Calculated properties

DFT-r2SCAN gives Pd6CuAg (space group No. 123) a bulk modulus of 167 GPa. DFT-r2SCAN predicts that Hf2CuAg3 (space group No. 99) has a magnitude of the spin contribution to the hafnium magnetic moment in the presence of SOC of 0.20 μ_B and a net spin moment with SOC of 0.79 μB per formula unit. DFT-r2SCAN gives Ba3Rh4In4 (space group I-43m) a NN Rh–In separation of 2.66 angstrom and a NN Ba–In separation of 3.41 angstrom. DFT-r2SCAN predicts that YMn2B2 (space group No. 139) has a bulk modulus of 123 GPa. DFT-r2SCAN gives Ti3MoZn2 (space group Cmmm) a 3d-projected electron count per Ti site in the occupied bands of 3.0, an occupied Ti 3d band center relative to the Fermi level of -1.45 eV, a 4d-projected electron count per Mo site in the occupied bands of 5.7, an occupied Mo 4d band center relative to the Fermi level of -1.78 eV, a 3d-projected electron count per Zn site in the occupied bands of 9.9 and an occupied Zn 3d band center relative to the Fermi level of -7.12 eV. r2SCAN+rVV10 gives VWSe4 (space group P-6m2) an elastic stiffness constant C11 of 172 GPa, an elastic stiffness constant C12 of 43.4 GPa, an elastic stiffness constant C13 of 11.0 GPa, an elastic stiffness constant C33 of 46.0 GPa and an elastic stiffness constant C44 of 12.6 GPa. r2SCAN+rVV10 predicts that ZnInAsTe (space group No. 160) has an average net Bader charge per Zn atom of 0.59 e, an average net Bader charge per In atom of 0.84 e, an average net Bader charge per As atom of -0.81 e and an average net Bader charge per Te atom of -0.62 e. r2SCAN+rVV10 predicts that CsNaPH (space group P3m1) has a NN P–H separation of 1.44 angstrom, a NN Na–P separation of 2.93 angstrom and a NN Cs–H separation of 3.09 angstrom. DFT-HSE06 gives Cs4NdAc3S8 (space group No. 166) (remark: 4f levels left out) a computed E_gap with SO coupling of 3.30 eV. r2SCAN+rVV10 predicts that La4AsTe3 (space group No. 65) has an occupied As 4p band center relative to the Fermi level of -2.76 eV, a 5s-projected electron count per Te site in the occupied bands of 1.6, an occupied Te 5s band center relative to the Fermi level of -12.12 eV, a 5p-projected electron count per Te site in the occupied bands of 4.4 and an occupied Te 5p band center relative to the Fermi level of -3.89 eV. r2SCAN shifted to the HSE06 gap predicts that SiO2 (space group Imma) has a direct absorption onset at α = 1 μm⁻¹ of 9.04 eV, a computed offset of the absorption onset above the band gap of 1.77 eV, a direct absorption onset at α = 10 μm⁻¹ of 9.47 eV, a direct contribution to the absorption coefficient at 589 nm of 0.00 per μm and a theoretical maximum power conversion efficiency of a 0.5 μm thick solar cell from direct absorption of 0.0 %. DFT-r2SCAN predicts that Ca3Zn7Ga4 (space group No. 12) has an elastic stiffness constant C11 of 131 GPa, an elastic stiffness constant C12 of 26.1 GPa, an elastic stiffness constant C13 of 26.9 GPa, an elastic stiffness constant C22 of 149 GPa, an elastic stiffness constant C23 of 34.8 GPa and an elastic stiffness constant C33 of 126 GPa. r2SCAN+SOC predicts that C14H17NO5 (space group P21) has a valence-band spin splitting Δ_v of 0.00 meV and a magnitude of the conduction-band spin splitting of 0.00 meV. DFT-r2SCAN gives Cr5Pt3 (space group No. 65) an Im ε_inter at ħω = 3 eV of 21 and an Im ε_inter at ħω = 5 eV of 7.5. DFT-r2SCAN gives La6Au2CN (space group No. 14) a density of electronic states at ε_F of 0.75 per eV per atom. DFT-r2SCAN predicts that Ce2YNi2Si2 (space group No. 166) has an average net Bader charge per Ce atom of 0.81 e, an average net Bader charge per Y atom of 1.74 e, an average net Bader charge per Ni atom of -0.83 e and an average net Bader charge per Si atom of -0.85 e. DFT-r2SCAN gives Ni3Ga2Al2 (space group No. 166) a 3d-projected electron count per Ni site in the occupied bands of 8.9, an occupied Ni 3d band center relative to the Fermi level of -2.56 eV, a 4s-projected electron count per Ga site in the occupied bands of 1.0, an occupied Ga 4s band center relative to the Fermi level of -7.44 eV, a 4p-projected electron count per Ga site in the occupied bands of 2.3 and an occupied Ga 4p band center relative to the Fermi level of -4.26 eV. DFT-r2SCAN predicts that barium tellurate (space group No. 88) has a formation energy from the elements of -1.89 eV atom⁻¹. DFT-r2SCAN gives NaLuRuH6 (space group No. 216) a density of states effective mass for electrons of 1.4 m_0, an effective density of states for electrons at T = 300 K of 4e+19 cm^-3, a splitting between the lowest and second-lowest conduction bands of 1.68 eV, an effective mass (holes) of 15 m_0, a DOS effective mass m*_DOS (holes) of 35 m_0 and a valence band effective density of states N_v at 300 K of 5.3e+21 cm^-3. DFT-r2SCAN gives Mg5AuZn2 (space group No. 140) an ε′(633 nm) of -29 and an optical dielectric constant (imaginary part, 633 nm) of 13. DFT-r2SCAN predicts that CaIrIn (space group Pnma) has an Im ε_inter at ħω = 0.5 eV of 34, an Im ε_inter at ħω = 0.75 eV of 36, an Im ε_inter at ħω = 1 eV of 32, an Im ε_inter at ħω = 1.25 eV of 24, an Im ε_inter at ħω = 1.5 eV of 23 and an Im ε_inter at ħω = 2 eV of 20. r2SCAN+rVV10 predicts that MoTe4Br (space group No. 2) has a hole effective mass at 17° from the normal to the ac plane of 0.71 m_0, a m_h* at 10° from [101] of 1.2 m_0 and a m_h* at 24° from [10−1] of 1.7 m_0. r2SCAN+U+rVV10 predicts that KBa2MnCl8 (space group No. 2) has a spin splitting between the valence band edges of 0.12 eV and an E_CBM(opposite spin) − E_CBM of 2.42 eV. DFT-HSE06 predicts that TiPd2Au4 (space group No. 12) has a computed band gap E_g of 0.00 eV. r2SCAN+U gives Cs2Ni3PuF12 (space group C2/m) a formation energy from the elements of -2.90 eV atom⁻¹. DFT-r2SCAN gives La8NiAu2 (space group No. 12) a density of electronic states at ε_F of 0.88 per eV per atom. DFT-r2SCAN predicts that YScAu2Ga2 (space group P-3m1) has a 4d-projected local density of states at the Fermi level per eV per yttrium atom of 0.59, a 3d-projected local density of states at the Fermi level per eV per scandium atom of 0.48, a 5d-projected local density of states at the Fermi level per eV per gold atom of 0.074, a 4s-projected local density of states at the Fermi level per eV per gallium atom of 0.009 and a 4p-projected local density of states at the Fermi level per eV per gallium atom of 0.30. r2SCAN+U gives RbFeOsO6 (space group No. 149) an average net Bader charge per Rb atom of 0.92 e, an average net Bader charge per Fe atom of 1.94 e, an average net Bader charge per Os atom of 2.94 e and an average net Bader charge per O atom of -0.97 e. DFT-r2SCAN predicts that CaY2ZrN4 (space group P2/m) has an average Bader volume of Ca of 11.1 Å^3, an average Bader volume of Y of 12.8 Å^3, an average Bader volume of Zr of 11.7 Å^3 and an average Bader volume of N of 15.7 Å^3. DFT-r2SCAN gives KRaGdWO6 (space group No. 216) an electric field gradient V_zz at K of 0.00 ×10²¹ V/m², an electric field gradient V_zz at Ra of 0.00 ×10²¹ V/m², an electric field gradient V_zz at Gd of 0.00 ×10²¹ V/m², an electric field gradient V_zz at W of 0.00 ×10²¹ V/m², an electric field gradient V_zz at O of -1.17 ×10²¹ V/m² and an asymmetry parameter of the electric field gradient at O of 0.44. DFT-r2SCAN predicts that Ca2Rh3CuGe4 (space group No. 115) has a 4p-projected electron count per Ge site in the occupied bands of 3.0 and an occupied Ge 4p band center relative to the Fermi level of -3.46 eV. DFT-r2SCAN gives Rb2PbNb2O7 (space group No. 44) an energy offset between the first and second valence bands of 0.36 eV.